{"formula": "rhombohedral barium bismuth oxide", "sg": "R3̄", "case": "under uniaxial strain of -1% in the [0001] direction", "xc": "GGA-PBEsol", "energy relative to the unstrained structure [meV/atom]": 0.706, "uniaxial stress (tension positive) [GPa]": -1.246, "DOS within ~0.2 eV of EF [states/eV per atom]": 0.091}
{"formula": "RhCo₇", "sg": "Fm3̄m", "case": "+1.5% isotropic strain within the (001) plane", "xc": "GGA-PBEsol", "energy relative to the unstrained structure [meV/atom]": 4.172, "half-trace of the in-plane stress tensor (compression negative) [GPa]": 3.973}
{"formula": "zinc-blende gallium mononitride", "sg": "F4̄3m", "case": "under uniaxial strain of -1.6% in the [110] direction", "xc": "GFN1-xTB (tight binding)", "energy relative to the unstrained structure [meV/atom]": 1.522, "uniaxial stress (tension positive) [GPa]": -2.357}
{"formula": "WNi3", "sg": "P63/mmc", "case": "+3.6% biaxial strain in the (11-20) plane", "xc": "PET-OMat-S (machine-learned potential)", "energy relative to the unstrained structure [meV/atom]": 35.72, "half-trace of the in-plane stress tensor (compression negative) [GPa]": 13.10}
{"formula": "Ba₂CoAuN", "sg": "P4/mmm", "case": "-1% isotropic strain within the (001) plane", "xc": "PET-OMat-S (machine-learned potential)", "energy relative to the unstrained structure [meV/atom]": 1.977, "half-trace of the in-plane stress tensor (compression negative) [GPa]": -1.325}
{"formula": "Pd₂SeS₃", "sg": "P2₁", "case": "-2.4% isotropic strain within the (001) plane", "xc": "rVV10", "energy relative to the unstrained structure [meV/atom]": 8.739, "half-trace of the in-plane stress tensor (compression negative) [GPa]": -3.091}
{"formula": "Ca₄Ni₄Si₃Ge", "sg": "R3", "case": "+3% isotropic strain within the (0001) plane", "xc": "SevenNet-0 (machine-learned potential)", "energy relative to the unstrained structure [meV/atom]": 8.086, "half-trace of the in-plane stress tensor (compression negative) [GPa]": 2.124}
{"formula": "Zr₃NbTi₂Ge₄", "sg": "Amm2", "case": "+1.6% isotropic strain within the (100) plane", "xc": "PET-MAD-S 1.6 (machine-learned potential)", "energy relative to the unstrained structure [meV/atom]": 6.623, "half-trace of the in-plane stress tensor (compression negative) [GPa]": 3.580}
{"formula": "ZrTi₂C₃", "sg": "Immm", "case": "+1.2% shear deformation between [100] and [001]", "xc": "PET-OMAD-S (machine-learned potential)", "energy relative to the unstrained structure [meV/atom]": 0.935, "τ [GPa]": 2.286}
{"formula": "YMnFeGe₂", "sg": "I4̄m2", "case": "(001)-plane biaxial strain: +1.5%, cell clamped out of plane", "xc": "SevenNet-l3i5 (machine-learned potential)", "energy relative to the unstrained structure [meV/atom]": 5.299, "half-trace of the in-plane stress tensor (compression negative) [GPa]": 3.274}
{"formula": "corundum-type In2O3", "sg": "R-3c", "case": "+2.25% shear strain between [1-100] and [11-20]", "xc": "BLYP", "energy relative to the unstrained structure [meV/atom]": 1.270, "τ [GPa]": 1.286}
{"formula": "Pb6CdSnSe8", "sg": "P2/m", "case": "-0.5% uniaxial strain along [100]", "xc": "r²SCAN", "energy relative to the unstrained structure [meV/atom]": 0.140, "uniaxial stress (tension positive) [GPa]": -0.277}